Computed values

GFN1-xTB (tight binding) run on Al2In2P3As in No. 115 finished: min. optical phonon freq. at Γ (imag. as negative) = 30.71 cm^-1